Ti3Co2Cu in P-3m1 by r2SCAN => formation energy -0.30 eV per atom
Mg4Bi3 in I-43d by BEEF-vdW => formation energy -0.11 eV per atom
Pd6BBi2 in Fm-3m by PET-OMAD-S (machine-learned potential) => formation energy -0.28 eV per atom
Ga2Al3As3Sb2 in Imm2 by PBEsol => formation energy -0.24 eV per atom
ordered Sn0.5Si1.5GeC in Fmm2 by PBEsol => formation energy 0.31 eV per atom
ordered MgSe0.5Te0.5 in R-3m by MACE-MPA-0 (machine-learned potential) => formation energy -1.01 eV per atom
CdMn2Br6 in C2/m, free-standing 2D crystal, 1 layer by TM (remark: doubtful: it includes the strain energy of another functional's geometry) => formation energy -1.01 eV per atom
YRuSn3 in I4mm by PBEsol => formation energy -0.34 eV per atom